Computed values

At the r2SCAN molecular dynamics level, the recoil ejection of Cu from the surface of Cu<sub>2</sub>O(111) surface without adsorbates (4.418 eV Cu recoil perpendicular to and away from the surface, site 1.23 Å below the outermost atom, 1 Cu–O surface bond, cell area 1.24 nm², 0 K, one run) (remark: may be off, as the trajectory didn't conserve energy well) shows a magnetic moment within the Cu's atomic spheres (at 138.57 fs) of 0.22 μB, a magnetic moment within the Cu's atomic spheres (at 174.57 fs) of 0.27 μB and a magnetic moment within the Cu's atomic spheres (at 219.57 fs) of 0.33 μB.